DFT results

RPBE on rescaled r2SCAN geometries gives cleavage through a sheet of Hf on Cu sites in the (111) plane of Cu [Fm-3m] (4.52 Hf per nm² or 1 per 4 primitive cells of the plane, neutral cell, cut between atomic planes 2.06 Å apart) (remark: not checked against measurements) a change in unrelaxed cleavage energy per Hf atom with respect to the pristine crystal of -0.03 eV, a rigid-block cohesive strength estimated at the separation of maximum traction in r2SCAN of 16.9 GPa and a relative change in maximum cleavage stress with respect to the pristine crystal, estimated at the separation where the r²SCAN traction peaks of -2.5 %.

scalar-relativistic r2SCAN predicts that an isolated pair of neutral Mg and Re atoms (lowest electronic state found) has a HOMO eigenvalue at an interatomic distance of 0.25 Å of -5.36 eV, a HOMO eigenvalue at an interatomic distance of 0.3 Å of -5.26 eV, a HOMO eigenvalue at an interatomic distance of 0.35 Å of -5.50 eV, a HOMO eigenvalue at an interatomic distance of 0.4 Å of -5.70 eV, a HOMO eigenvalue at an interatomic distance of 0.45 Å of -5.01 eV and a HOMO eigenvalue at an interatomic distance of 0.5 Å of -5.25 eV.

PBEsol on r2SCAN geometries predicts that Mo interstitial in a-Ta2O5 (charge state q = 0, arithmetic mean over cells) (remark: not checked against measurements; a learned potential made the glass; charge or spin leaves the guest in some cells; a saddle is unconfirmed; an electronic state is unsure) has an E_m for migration 10 Å away from the lowest-energy site of 2.19 eV.

r2SCAN-D4//ωB97X-D3(BJ) gives the gas-phase EI fragmentation pathway TiCl3(O2CH) + e⁻ → TiCl2(O2CH) + Cl⁺ + 2e⁻ (remark: not checked against measurements) a thermodynamic threshold energy at 0 K of 16.66 eV.